## H atom transfer from adsorbed SiHBr$_{3}$ to the Si-terminated (112) surface of tetragonal MoSi$_{2}$, leaving SiBr$_{3}$*
harmonic transition-state theory on optB88-vdW//rev-vdW-DF2 results
remark: the same calculation in rev-vdW-DF2 missed its lab check on barriers
log10 of the forward rate coefficient in s⁻¹ at 200 °C: 8.3
log10 of the forward rate coefficient in s⁻¹ at 300 °C: 9.0
log10 of the forward rate coefficient in s⁻¹ at 400 °C: 9.5
common logarithm of the rate constant of the back reaction in s⁻¹ per site, at 300 °C and unit coverages: -2.3
common logarithm of the reaction probability per molecule striking the surface from the gas at 300 °C: -2.7

## m-HfO$_{2}$, Sn substituting for Hf complexed with a vacancy on the O sublattice (Sn$_\text{Hf}$–V$_\text{O}$), on the O site with 3 Hf neighbours at a mean 2.08 Å, net spin 1 μB at charge +1 and 0 μB at charge 0
r2SCAN results
remark: one charge is never the lowest (negative U); such values missed their lab check
E$_{rel}$ (q = +1, from the q = 0 geometry): 1.29 eV
Huang-Rhys parameter for charge state +1, from the relaxed geometry of charge state 0: 52
ħΩ (charge +1, +1/0 configuration coordinate): 21 meV
E$_{rel}$ (q = 0, from the q = +1 geometry): 1.27 eV
Huang-Rhys parameter for charge state 0, from the relaxed geometry of charge state +1: 53
ħΩ (charge 0, +1/0 configuration coordinate): 20 meV

## amorphous InGaZnO4 (cooled at 270 K/ps), Zn atom (bonded to 3 O at 1.84 to 1.97 Å), defect-free, quenched sample 3
LAK on r²SCAN geometries results
remark: such values missed their lab check; a learned potential made the glass
zinc-67 quadrupolar coupling C_Q: 48.3 MHz

## HCHO adsorbed on Al-terminated theta-CuAl$_{2}$(001)
optB88-vdW//rev-vdW-DF2 results
remark: the same calculation in rev-vdW-DF2 missed its lab check on binding energies
harmonic Gibbs free energy of adsorption at 10 Pa and 200 °C: -1.29 eV
harmonic Gibbs free energy of adsorption at 10 Pa and 300 °C: -1.02 eV
harmonic Gibbs free energy of adsorption at 10 Pa and 400 °C: -0.76 eV

## gas-phase reaction HfH3 → HfH2 + H
PBE0-D3(BJ) results
interatomic distance from hafnium to the hydrogen atom of the leaving ligand in the reactant: 1.845 Å
total Wiberg-Mayer bond index to the leaving ligand: 0.86
relaxed force constant (1/compliance constant) of the scissile bond: 165 N/m
Bader charge of the leaving ligand in the reactant: -0.58 e
ΔE$_{elec}$ for dissociation into unrelaxed fragments: 325 kJ/mol

## freestanding ZrO$_{2}$ membrane with (010) faces and 6 cation layers, derived from the monoclinic P21/c polymorph, with 1 HF taken up on each face per 27 Å² cell
HSE06 on r²SCAN+rVV10 geometries results
remark: not checked against measurements
surface formation energy (mean of both faces, relative to the crystal and free HF at 0 K): 0.28 J m⁻²
formation energy relative to monoclinic P21/c bulk and gas-phase HF at 0 K: 78.8 meV per cation
mean HF uptake energy per molecule, relative to the adsorbate-free film (negative if downhill): -1.696 eV

## bare TiN(100) surface, reaction Ru(dmbd)(CO)3 → Ru(CO)3* + dmbd* (Ru(dmbd)(CO)3 = tricarbonyl(2,3-dimethylbutadiene)ruthenium) at a full inhibitor layer of butylphosphonic acid (bound by BuPO3H2 → PC4H10O3* + ½ H2; 5.6 per nm²), less one molecule per cell,, 1.78 nm² cell
rev-vdW-DF2//r²SCAN+rVV10 results
remark: not checked against measurements; a surface atom is drawn up, over an unknown barrier; its electronic state is in doubt; the top may be a constrained point on the way into the layer
TS energy relative to separated reactants: 7.80 eV
ΔE$_{TS}$, inhibited minus uninhibited surface, each at its best site: 8.29 eV

## Ru(0001)-p(2×2)-O (θ = 1/4, hcp sites), W atom (bonded to 6 C, and to 3 Ru of the surface) of intact adsorbed W(CO)6, coverage 0.99 per nm²
r²SCAN on r²SCAN+rVV10 geometries results
remark: at best metastable, as a reacted form is lower
ground-state QTAIM charge of W: 1.58 e
Q$_{Bader}$ of W (final state, incl. core-hole charge): 1.24 e
adsorbate's uptake of Bader electrons in response to core ionisation (overstates the charge transfer): 0.97

## W (space group Im$\bar{3}$m), unsupported (110) film with a thickness of 0.67 nm, made, 3 atomic layers, with 7 H atoms/nm² adsorbed in an ordered layer on the top face, 300 K, current along [001]
PBEsol on rescaled r²SCAN geometries results
remark: not checked against measurements
ballistic electrical conductance per unit transverse length: 9.69 G₀/nm
Sharvin conductance per unit area: 1.12 ×10¹⁵ S/m²
ratio of ballistic conductance per cross-sectional area to that of the bulk: 1.13
fraction of bulk conductivity at the same constant scattering time: 0.798
fraction of the adsorbate-free film's ballistic conductance along the same lattice direction: 0.780

## gaseous InMe2(CF3), name: dimethyl(trifluoromethyl)indium
ωB97X-D3(BJ) results
ZPE: 2.295 eV

## polar orthorhombic (Pca21) HfO$_{2}$ with Ca on 3.12% of the cation sites and compensating vacancies on 1.56% of the O sites, (111) film at +3% biaxial strain, one quasi-random Hf31CaO63 cell, uniform polarization reversal with the polar and spacer layers swapping roles
HSE06 on r²SCAN+rVV10 geometries results
remark: another path to the same state is lower
calculated band-gap energy (at the transition state): 5.44 eV

## gamma-TiCu, r2SCAN structure
PBEsol results
v$_{F}$ (Fermi-surface average): 4.14 ×10⁵ m/s

## gaseous RuCl4, 10 Pa in 100 Pa of N2
unimolecular rate theory on ωB97M(2)//PBE0-D3(BJ) results
remark: the same calculation in ωB97M-V missed its lab check on main-group rates; the fastest channel needs a change of spin, so may be far slower; a ground state's spin is unsure
common logarithm of the upper bound to the total one-step unimolecular thermal decomposition rate in s⁻¹ at 100 °C: -20.1
common logarithm of the upper bound to the total one-step unimolecular thermal decomposition rate in s⁻¹ at 200 °C: -12.5
common logarithm of the upper bound to the total one-step unimolecular thermal decomposition rate in s⁻¹ at 300 °C: -8.1
common logarithm of the upper bound to the total one-step unimolecular thermal decomposition rate in s⁻¹ at 400 °C: -5.0
lower bound on the temperature at which the total one-step unimolecular decomposition rate reaches 0.01 s⁻¹: 550 °C

## triclinic WO$_{3}$
RPBE//rev-vdW-DF2 results
remark: not checked against measurements; has imaginary modes
harmonic formation enthalpy at 298 K relative to solid W and gaseous O$_{2}$ at 1 bar: -1.992 eV per atom

## Y-doped wurtzite Al$_{0.83}$Sc$_{0.17}$N with Y on 12.5% of cation sites, stress-free, one quasi-random Al34Sc8Y6N48 cell
r2SCAN results
ε$_{⊥}$^S (static, E ⊥ c): 9.64
static dielectric constant along c at fixed strain: 12.81

## gas-phase reaction MoOF3 → MoF3 + O
a collision-limit estimate on ωB97M(2)//PBE0-D3(BJ) results
remark: not checked against measurements
upper limit of log10 k∞ (k∞ in s⁻¹) at 200 °C: -49.8
upper limit of log10 k∞ (k∞ in s⁻¹) at 300 °C: -38.2
upper limit of log10 k∞ (k∞ in s⁻¹) at 400 °C: -30.1

## CH$_{4}$ adsorbed on the bare (110) facet of Mo, coverage 0.89 per nm², intact
r²SCAN+rVV10 results
remark: this method missed its lab check
adsorption energy E$_{ads}$ (negative = exothermic): -0.18 eV

## freestanding Hf$_{0.5}$Zr$_{0.5}$O$_{2}$ membrane with (111) faces and 2 cation layers, derived from the monoclinic P21/c polymorph, Hf and Zr in alternate planes, with 4 H2O taken up on each face per 49 Å² cell
LDA on r²SCAN+rVV10 geometries results
remark: not checked against measurements
formation energy relative to monoclinic P21/c bulk and gas-phase H$_{2}$O at 0 K: -404.7 meV per cation

## the reactant complex of the gas-phase reaction CH3CH2SH + Si(O)(OSiH3)3 → CH3CHSH + Si(OH)(OSiH3)3, doublet; second reactant: a molecular model of a non-bridging oxygen, which is an Si-O radical; surface modeled: silica
ωB97X-D3(BJ) results
scissile C–H bond distance: 1.10 Å
Mayer bond order (MBO) of the C–H bond cleaved during the reaction: 0.94
r(O–H) for the bond made in the reaction: 2.52 Å
Mayer bond order for the oxygen–hydrogen bond established in the course of the reaction: 0.00

## amorphous SiO2 with 4.1 OH per nm², band of the O-H stretch of hydrogen-bonded OH bonded to Si (one mode per cell) at the reacting site after the step O-H* + O-HfCl3* → (O)2HfCl2* + HCl (earlier: HfCl4 binds at O-H and loses Cl as HCl), 1.5 nm² cell
r²SCAN+rVV10 results
remark: one small patch, and a learned potential made the glass; the product may have lower forms
d$_{avg}$ of the bonds involved in the stretching mode: 0.972 Å
Cartesian interatomic force constant along the bond: 44.0 eV/Å²
hydrogen-to-oxygen distance in the hydrogen bond: 1.80 Å

## CF$_{3}$COOH on the fully Si–OH terminated 4H-SiC(0001) surface, coverage 1.02 per nm², intact
r²SCAN+rVV10 results
remark: not checked against measurements; an idealized termination
adsorption energy E$_{ads}$ (negative = exothermic): -0.72 eV

## gaseous TeI2, name: tellurium diiodide
B2GP-PLYP-D3(BJ)//ωB97X-D3(BJ) results
remark: not checked against measurements
IE_v: 8.06 eV
adiabatic ionization potential: 8.12 eV
electron affinity (adiabatic): 2.63 eV

## gas-phase reaction Ca(mmp)2 → Ca(mmp) + mmp, mmp: 1-methoxy-2-methyl-2-propoxo
a collision-limit estimate on r²SCAN-D4//PBE0-D3(BJ) results
remark: not checked against measurements
upper limit of log10 k∞ (k∞ in s⁻¹) at 200 °C: -27.0
upper limit of log10 k∞ (k∞ in s⁻¹) at 300 °C: -18.7
upper limit of log10 k∞ (k∞ in s⁻¹) at 400 °C: -12.8

## zircon-type HfSiO$_{4}$, H interstitial defect (H$_\text{i}$), charge -1, atom: Si with 1 H at 1.60 Å and 4 O at 1.66 to 1.72 Å, 1.6 Å from the defect
r2SCAN results
Si Bader charge q (ground state): 3.16 e
change in Si Bader charge relative to the perfect crystal: -0.03 e

## 180° domain wall of (110) orientation in Hf$_{0.75}$Zr$_{0.25}$O$_{2}$ in its polar orthorhombic Pca2_1 structure, a twin that exchanges a and b, by the operation (b,a,-c), cations ordered with one Zr in each 12-atom cell
HSE06 on r²SCAN+rVV10 geometries results
remark: not checked against measurements
calculated band-gap energy (of a single domain, on the supercell's k-mesh): 5.83 eV
calculated band-gap energy (with the walls, on the supercell's k-mesh): 5.60 eV
valence band edge relative to the single-domain value: 0.18 eV
ΔE$_{CBM}$ (vs. single domain): -0.05 eV

## β-Si$_{3}$N$_{4}$, vacancy on the Si sublattice complexed with an O interstitial defect (V$_\text{Si}$–O$_\text{i}$), charge -3, spin 1/2, about Cs symmetry, nucleus: Si with 4 N at 1.72 to 1.74 Å, 4.1 Å from the atom with the most spin, mean of 2 alike
HSE06 results
remark: the isotropic part lacks core polarization
isotropic part of the ²⁹Si hyperfine tensor: -1.06 MHz
axial component b of the ²⁹Si hyperfine tensor (A∥ = a + 2b): -0.39 MHz

## NiSi2 (space group Fm-3m), Sb on Ni's site
PBEsol results
remark: not checked against measurements
one third of the trace of the isotropic elastic dipole tensor, Tr(P)/3 (positive if the defect expands the lattice): 26.6 eV

## gaseous Cu(hfac)(SMe2), hfac: hexafluoroacetylacetonato
PBE0-D3(BJ) results
permanent electric dipole moment: 6.68 D
highest occupied molecular orbital eigenvalue, ε$_{HOMO}$: -6.56 eV
calculated H-L gap: 4.51 eV
vibrational zero-point energy: 379.5 kJ/mol
standard absolute molar entropy, 298 K: 607 J/(mol K)
harmonic IR peak position of the most intense band: 1189 1/cm

## SiIN(CH$_{3}$)$_{2}$_ads → SiN(CH$_{3}$)$_{2}$_ads + I_ads on silicon-terminated Mo$_{3}$Si(110)
rev-vdW-DF2 results
breaking Si-I bond distance at the TS: 3.22 Å
rigid-slab imaginary frequency at the first-order saddle point, given as a positive number: 91 1/cm
transition-state net Bader charge of the adsorbate: -0.28 e
zero-point energy correction to the forward activation energy: -0.04 eV

## t-phase HfO$_{2}$ (P42/nmc) with 12.5% Tb (cation-site basis) and 3.12% compensating O vacancies (O-site basis), stress-free, one quasi-random Hf28Tb4O62 cell
PBEsol results
remark: the same calculation in r2SCAN+rVV10 missed its lab check; the tetragonal cell is distorted, and is tetragonal only on average; the cell is held, and may deform if free
average clamped static dielectric constant: 35.6
lowest principal static dielectric constant at constant strain: 31.6
middle principal static relative permittivity at fixed strain: 34.2
greatest principal value of the static relative permittivity tensor at zero strain change: 41.0

## RhSi (space group Pnma), 0.2 at.% excess Si
RPBE + transition-state theory with r²SCAN vibrations results
remark: the same calculation in r2SCAN missed its lab check on diffusion in compounds; a lower path may exist
activation energy for net-transport (non-tracer) diffusion of whole formula units along the a axis at 300 °C: 2.94 eV
log10 of the mass-transport (not tracer) diffusion coefficient of whole formula units in cm²/s at 100 °C along the a axis: -41.5
log10 of the mass-transport (not tracer) diffusion coefficient of whole formula units in cm²/s at 300 °C along the a axis: -28.1
log10 of the mass-transport (not tracer) diffusion coefficient of whole formula units in cm²/s at 400 °C along the a axis: -24.2

## gas-phase dissociative ionization e⁻ + Ti(NMe2)(OH)2 → Ti(NMe2)(OH)⁺ + OH + 2 e⁻
PBE0-D3(BJ)//ωB97X-D3(BJ) results
remark: not checked against measurements
thermochemical threshold at 0 K: 11.28 eV